Simulation summary

* LiEuBS3 (space group Pnma): DFT-r2SCAN other spins edge below the valence band top 2.07 eV, other spins edge above the conduction band bottom 0.22 eV
* triclinic BaCuSe$_2$O$_8$ (space group P$\bar{1}$): r2SCAN+U other spins edge below the valence band top 0.25 eV, other spins edge above the conduction band bottom 1.43 eV